Calculated properties

Within PBE, LuSiGeNbO8 (space group I-4m2) (at 8 GPa) is found to have a length of lattice vector a of 6.642 Å, a cell parameter along the c axis of 6.069 Å, a crystal density of 6.159 g/cm^3, an average nearest-neighbor distance of 1.757 Å, a d_min(Si–first shell) of 1.628 Å and a longest Si bond length in the first coordination shell of 1.628 Å.